First-principles data

Cs5As3O10 (space group P41212) was studied in hybrid DFT (HSE06), where its theoretical E_g (direct) equals 5.38 eV.
Within DFT (r2SCAN), Pd3PtSb4 (space group P2/m) is found to have a ρ of 10.04 g/cc, an E_coh of 3.95 eV/atom and an electronic DOS g(E_F) of 0.41 per eV per atom.
La7Mg (space group Fm-3m) was studied in DFT (r2SCAN), where its ρ equals 5.91 g/cc, its decomposition energy (negative if stable) equals 17 meV/atom, its E_coh equals 3.68 eV/atom and its electronic DOS g(E_F) equals 1.00 per eV per atom.
In6Ni3Te (space group Fmm2) was studied in DFT (r2SCAN), where its shear elastic modulus equals 32 GPa and its modulus of elasticity equals 85 GPa.